First-principles data

Within r2SCAN, the Mg-Co-Al compound MgCo2Al (No. 123) is found to have a width of the hyperbolic region of 0.00 eV and an average interband ε₂ between 800 and 2500 nm of 28. the La-Cu-Zn compound La2Cu4Zn5 (No. 69) was studied in r2SCAN, where its width of the hyperbolic region equals 0.00 eV and its average interband ε₂ between 800 and 2500 nm equals 42. Within r2SCAN, the Ba-Au-In compound Ba4Au2In (No. 65) is found to have a width of the hyperbolic region of 0.00 eV and an average interband ε₂ between 800 and 2500 nm of 25. Within r2SCAN, the Ba-Pd-Pt-In compound BaPdPtIn5 (No. 44) is found to have a width of the hyperbolic region of 0.00 eV and an average interband ε₂ between 800 and 2500 nm of 42. Fe3Ge (iron germanide) (No. 59) was studied in r2SCAN, where its width of the hyperbolic region equals 0.00 eV and its average interband ε₂ between 800 and 2500 nm equals 39. Within r2SCAN, Pd5In6 (Immm) is found to have a width of the hyperbolic region of 0.00 eV and an average interband ε₂ between 800 and 2500 nm of 41. Within r2SCAN, the Sr-Ir-Sn compound SrIrSn5 (No. 123) is found to have a width of the hyperbolic region of 0.00 eV and an average interband ε₂ between 800 and 2500 nm of 46. Ba2CaPd4Ge3 (P-4m2) was studied in r2SCAN, where its width of the hyperbolic region equals 0.00 eV and its average interband ε₂ between 800 and 2500 nm equals 32. BiPdPtO6 (bismuth palladium platinum oxide) (No. 163) was studied in r2SCAN, where its width of the hyperbolic region equals 0.01 eV and its average interband ε₂ between 800 and 2500 nm equals 6.8. the Y-Ni-Al compound YNi2Al2 (No. 139) was studied in r2SCAN, where its width of the hyperbolic region equals 0.00 eV and its average interband ε₂ between 800 and 2500 nm equals 32. Within r2SCAN, the Ca-Zn-Ga compound CaZn2Ga3 (No. 71) is found to have a width of the hyperbolic region of 0.00 eV and an average interband ε₂ between 800 and 2500 nm of 59. Within r2SCAN, Ba3Ag4Au4 (Immm) is found to have a width of the hyperbolic region of 0.00 eV and an average interband ε₂ between 800 and 2500 nm of 31.